[PBEsol on HSE06 geometries] 4H-SiC, pair made of an As dopant on a Si site and a native C interstitial, 4H polytype, charge 0, spin 1/2, on the hexagonal site of Si, about Cs symmetry, nucleus: C with 3 Si at 1.87 to 1.90 Å and 1 As at 1.90 Å, 3.0 Å from the atom with the most spin, mean of 2 alike: isotropic ¹³C hyperfine coupling a = 26.7 MHz, axial ¹³C hyperfine coupling b (A∥ = a + 2b) = 2.77 MHz, net spin on the atom (in its Voronoi cell) = 0.028 electrons